{"formula": "PdS2Cl6", "sg": "#2", "case": "at a pressure of 4 GPa", "xc": "rVV10", "volume per atom [Å³/atom]": 21.6}
{"formula": "SrLaAg2Sb2", "sg": "P-3m1", "xc": "SevenNet-l3i5 (machine-learned potential)", "minimum optical phonon frequency ω_min at the Γ point (imaginary modes negative) [1/cm]": 47.10}
{"formula": "Ag2SnCl6", "sg": "#148", "xc": "r2SCAN", "remark": "doubtful: two programs disagree under PBEsol", "orientationally averaged effective hole mass (harmonic average) [mₑ]": 3.972}
{"formula": "SrCaPb2O6", "sg": "#26", "xc": "PBEsol", "calculated energy band gap [eV]": 0.96}